{"formula": "Mn₃Pt", "sg": "Pm3̄n", "xc": "HSE", "remark": "not the ground state", "density of states within about 0.2 eV of the Fermi energy [states/eV per atom]": 0.380, "spin polarization P close to the Fermi level [%]": -38.30, "G_Hill [GPa]": 30.62, "E_VRH [GPa]": 83.51, "elastic stiffness c11 [GPa]": 208.5, "elastic stiffness c12 [GPa]": 49.03}
{"formula": "LaCoGe", "sg": "P4/nmm", "case": "-1.5% biaxial strain in the (001) plane", "xc": "r²SCAN", "remark": "doubtful: it relaxed to a cell whose proportions differ from the given one's by over 8%", "density of states within about 0.2 eV of the Fermi energy [states/eV per atom]": 0.756, "spin polarization P close to the Fermi level [%]": -24.06, "maximum spin magnetic moment on a single atom [Bohr magnetons]": 1.270, "atomic orbital magnetic moment (most magnetic element) [Bohr magnetons]": 0.055, "strain energy per atom [meV atom⁻¹]": 3.409, "half-trace of the in-plane stress tensor (compression negative) [GPa]": -1.099}
{"formula": "L12 PtCu₃", "case": "-3% uniaxial strain along [110]", "xc": "GGA-PBEsol", "density of states within about 0.2 eV of the Fermi energy [states/eV per atom]": 0.464, "strain energy per atom [meV atom⁻¹]": 6.978, "applied uniaxial stress (σ > 0 for tension) [GPa]": -6.435}
{"formula": "Zr₂C", "sg": "P3̄m1", "xc": "HSE", "density of states within about 0.2 eV of the Fermi energy [states/eV per atom]": 0.415, "average band velocity magnitude at E_F [10⁵ m/s]": 4.301}
{"formula": "VCuAl", "sg": "P4/nmm", "case": "-0.5% biaxial strain in the (100) plane", "xc": "BEEF-vdW", "density of states within about 0.2 eV of the Fermi energy [states/eV per atom]": 0.559, "strain energy per atom [meV atom⁻¹]": 0.460, "half-trace of the in-plane stress tensor (compression negative) [GPa]": -0.964}
{"formula": "rocksalt ZnS", "sg": "Fm3̄m", "xc": "AM05", "density of states within about 0.2 eV of the Fermi energy [states/eV per atom]": 0.234, "average band velocity magnitude at E_F [10⁵ m/s]": 3.597}
{"formula": "CaWF₆", "sg": "Fm3̄m", "xc": "r²SCAN", "density of states within about 0.2 eV of the Fermi energy [states/eV per atom]": 1.882}
{"formula": "Sc₂AuGa₃", "sg": "P3m1", "xc": "r²SCAN", "density of states within about 0.2 eV of the Fermi energy [states/eV per atom]": 0.226}